Computed values

r²SCAN+rVV10 gives C2/c Cu6Sn5(001) on Im-3m Ta(110) an ideal work of separation of 3.28 J/m^2, a shortest film–substrate distance of 2.53 Å and a contact potential difference Φ(Cu₆Sn₅) − Φ(Ta) of -0.530 eV.
r²SCAN+rVV10 gives Fm-3m SrF₂(110)/Cmcm Sr₃Sn₂O₇(100) an ideal work of separation of 0.725 J/m^2, a shortest film–substrate distance of 2.45 Å and an interfacial dipole of 0.0149 eV.
r²SCAN+rVV10 with HSE06 band edges predicts that P4/nmm NdOBr(001) on Pa-3 ZnSe2(100) (remark: 4f levels left out) has an E_v(NdOBr) - E_v(ZnSe₂) of -2.40 eV and an E_c(NdOBr) - E_c(ZnSe₂) of 1.44 eV.
r²SCAN+rVV10 gives R-3m NaInSe₂(10-14)/P-4m2 InGaAs₂(100) [zincblende (110)] an ideal work of separation of 0.563 J/m^2, a shortest film–substrate distance of 2.70 Å and an interfacial dipole of -0.836 eV.